DFT results

Crystal; Space group; Functional; Remark; Result
Mg7O40PbPdSn15; No. 6; hybrid DFT (HSE06); -; formation energy per atom -1.79 eV per atom
Bi2Zr6O15; P21; DFT (r2SCAN); -; "mean surface energy of the equilibrium morphology 0.66 J/m²; dominant facet family's share of the equilibrium crystal shape (ECS) area 58 %; flatness of the crystal's equilibrium form 2.81"
Ag7As16BeIn23MgSe16; No. 111; HSEsol; -; formation energy per atom -0.46 eV per atom
La12Mo11O36; No. 2; r²SCAN+U; -; "D_calc 6.82 g/cm3; ΔE vs. competing phases 18 meV atom⁻¹"
BaCaF5LuN2O2Si2; No. 82; DFT (r2SCAN); -; net magnetic moment μ 0.00 μB/atom
Y6ThSe8; Cmmm; DFT (r2SCAN); -; "D_calc 6.07 g/cm3; cohesion energy 5.43 eV per atom; density of states at the Fermi level 0.471 per eV per atom"
LuZr2As3; P63/mmc; DFT (r2SCAN); -; "D_calc 7.60 g/cm3; ΔE vs. competing phases 30 meV atom⁻¹; cohesion energy 5.47 eV per atom; density of states at the Fermi level 0.35 per eV per atom"
Mg3BiN; Pm-3m; DFT (r2SCAN); -; "shear modulus 62 GPa; Young's modulus 148 GPa"
BaCu16Ge8Hg7S32; No. 111; r²SCANh; -; V/N 20.2 A^3/atom
O48SbW12Y11; No. 8; hybrid DFT (HSE06); -; calculated E_g 1.75 eV
B2C2W3; No. 194; DFT (r2SCAN); -; "shear modulus 291 GPa; Young's modulus 693 GPa"
CsN5Zr4; No. 187; r²SCAN+rVV10; -; "D_calc 6.65 g/cm3; ΔE vs. competing phases 96 meV atom⁻¹; cohesion energy 6.49 eV per atom; density of states at the Fermi level 0.16 per eV per atom"
K2LaTh5O11N; Pm; hybrid DFT (HSE06); -; net magnetic moment μ 0.00 μB/atom
Ir2ReRh; No. 63; DFT (r2SCAN); -; V/N 14.1 A^3/atom
AsO; P3m1; DFT (r2SCAN); -; formation energy per atom -1.01 eV per atom
Ba2SnO4; P4/mmm; hybrid DFT (HSE06); -; calculated E_g 3.16 eV
Hf5N6Rb; No. 166; DFT (r2SCAN); -; "shear modulus 119 GPa; Young's modulus 295 GPa"
N17Zr16; No. 166; DFT (r2SCAN); -; net magnetic moment μ 0.00 μB/atom
As4Cl2F4Ir4Sr5; No. 139; r²SCAN+rVV10; -; "D_calc 7.68 g/cm3; cohesion energy 5.30 eV per atom; density of states at the Fermi level 0.221 per eV per atom"
Ni6RuZn; No. 225; DFT (r2SCAN); -; bulk modulus B 203 GPa
NdO4Ta; No. 23; hybrid DFT (HSE06); 4f levels left out; calculated direct gap E_g^dir 6.05 eV
(001)-oriented Ag3SbSe4 surface; No. 121; r²SCAN+rVV10; -; E_vac − E_VBM 5.42 eV
AsCo2O6Ta; No. 148; r²SCAN+U+rVV10; -; bulk modulus B 62 GPa
As32In30MnSi; No. 215; r²SCAN+rVV10; -; formation energy per atom -0.34 eV per atom
Mg2Sn2As3P; C2; hybrid DFT (HSE06); -; calculated E_g 1.49 eV
Bi4Pb3Rh3; No. 140; r²SCAN+rVV10; -; "D_calc 12.52 g/cm3; ΔE vs. competing phases 76 meV atom⁻¹; cohesion energy 3.80 eV per atom; density of states at the Fermi level 0.48 per eV per atom"
CaHf3N4; No. 65; DFT (PBEsol); -; net magnetic moment μ 0.00 μB/atom
BCsK2S5Sn; No. 2; r²SCAN+rVV10; -; "crystal elongation from the Wulff construction 1.29; flatness of the crystal's equilibrium form 1.25; dominant facet family's share of the equilibrium crystal shape (ECS) area 34 %; mean surface energy of the equilibrium morphology 0.22 J/m²; energy of formation for a particle 5 nanometres in size -1.002 eV per atom; ECS sphericity 0.86"
Al4N8W3; No. 194; hybrid DFT (HSE06); -; "calculated direct gap E_g^dir 0.37 eV; calculated E_g^SOC 0.00 eV"
K2SiTeO6; R3; hybrid DFT (HSE06); -; calculated E_g 5.14 eV
AgCdCuSe4Sn; No. 82; r²SCAN+rVV10; -; net magnetic moment μ 0.00 μB/atom
As2K2MnO7; No. 113; r²SCAN+U; -; net magnetic moment μ 0.00 μB/atom